Ti2CdN [P6_3/mmc, No. 194], treated as non-magnetic by r2SCAN => mean atomic volume 14.2 Å^3/atom
Ni8Pd3As4 [Fm-3m, No. 225] by PBEsol => mean atomic volume 12.2 Å^3/atom
BaTb2MgO5 [Immm, No. 71] by r2SCAN => mean atomic volume 13.9 Å^3/atom
NiBi3 [Pnma, No. 62] by r2SCAN+rVV10 => mean atomic volume 26.1 Å^3/atom
ZnWN2 [P6_3mc, No. 186] by HSE06+D3 => mean atomic volume 10.2 Å^3/atom
Sr16Ge7O28(PO4) [P1, No. 1] by r2SCANh => mean atomic volume 14.9 Å^3/atom
YSbSe3 [R3m, No. 160] by r2SCAN+D4 => mean atomic volume 27.8 Å^3/atom
Sr2CaO3 [Fddd, No. 70] by r2SCAN => mean atomic volume 16.0 Å^3/atom
RbMn4S8 [R-3m, No. 166] by r2SCAN => mean atomic volume 25.3 Å^3/atom
HeTi36 [P-6m2, No. 187], treated as non-magnetic by r2SCAN => mean atomic volume 17.0 Å^3/atom
AgCuCdSiTe4 [I-4, No. 82] by r2SCAN => mean atomic volume 29.6 Å^3/atom
Y27GaB53 [P-6m2, No. 187] by r2SCAN => mean atomic volume 12.3 Å^3/atom